DFT results

| crystal | space group | theory | theoretical bandgap [eV] |
|---|---|---|---|
| Sr2TaVO6 | I4/m | hybrid DFT (HSE06) | 2.06 |